substitutional chlorine impurity (Cl_O) in amorphous InGaZnO₄ prepared by melt quenching at 270 K/ps, where the host O had one 1.82 Å bond to Ga and two bonds to In of 2.14 and 2.32 Å by HSE06 (relaxed in HSE06) (remark: a learned potential made the glass; not checked against measurements; one site in one model; includes a lasting rearrangement of the glass) => Fermi level, counted upwards from the conduction band minimum, at which the ion takes two electrons and parts into a neutral O vacancy and a distant ion (charge +1) 0.35 eV